Calculated properties

1. gaseous Ge(OH)(dmap)⁺, doublet, cation of: (1-dimethylamino-2-propoxo)(hydroxo)germanium: ωB97X-D3(BJ) minimum Ge–O distance between central atom and ligand 1.756 Å, max. central atom-ligand distance d(Ge-O) 1.762 Å, internuclear separation R(Ge–N) 2.018 Å, minimum bond angle θ(N–Ge–O) 91 °, largest N–Ge–O bond angle 101 °, θ(O–Ge–O) 114 °
2. gaseous Ge(OH)(OiPr), name: hydroxo(isopropoxo)germanium: ωB97X-D3(BJ) minimum Ge–O distance between central atom and ligand 1.778 Å, max. central atom-ligand distance d(Ge-O) 1.790 Å, θ(O–Ge–O) 95 °
3. gaseous Ge(acac)2, acac: acetylacetonato: PBE0-D3(BJ) d_min(Ge-O), central atom to ligand 1.951 Å, maximum centre–ligand Ge–O bond distance 2.171 Å, IAO charge on the central Ge 0.84 e, net Bader charge on the Ge center 1.41 e
4. gaseous Ge(OH)(hfac)⁺, doublet, cation of: (hexafluoroacetylacetonato)(hydroxo)germanium: ωB97X-D3(BJ) minimum Ge–O distance between central atom and ligand 1.733 Å, max. central atom-ligand distance d(Ge-O) 1.847 Å, min ∠O-Ge-O 95 °, widest O–Ge–O angle 105 °